Calculated properties

Compound	Space group	System	Method	Remark	Isotropic ⁹¹Zr HFCC [MHz]
monoclinic ZrO2	P21/c	C on O's site next to Ga on Zr's site, charge +2, spin 1/2, on the O site with 3 Zr at a mean 2.09 Å, about C1 symmetry, nucleus: Zr with 7 O at 2.05 to 2.28 Å, 3.11 Å from the atom with the most spin	HSE06 hybrid DFT	the isotropic part is numerically unsure by about 3 MHz; the isotropic part lacks core polarization	-10.9